Simulation summary

When ThSn2O6 in No. 162 is calculated with r2SCAN, the volume is 13.9 Å³ per atom.